DFT results

Compound	Symmetry	Case	Functional	Calculated band gap [eV]
NbMoWPt2Si6	P1	-	HSEsol	0.0
MoW6	C2/m, #12	at 3 GPa	GGA-PBEsol	0.0
ZrPd5Ga	P4/mmm, #123	-	AM05	0.0
Mg5Zn3S8	Pm	-	revPBE0	4.7
BaSrRh2O6	P3m1, #156	+3.6% (0001) biaxial strain	vdW-DF-C09	0.0
Ba3Zr2O7	I4/mmm, #139	-	LAK	3.9
C3H5NS2	P-1	at 1.5 GPa	DFT-LDA	2.6
NaAg2AlH6	Fm-3m, #225	-	r2SCANh	1.6